- Ca2VO4 (space group P21/c): HSE06 hybrid DFT theoretical bandgap 2.81 eV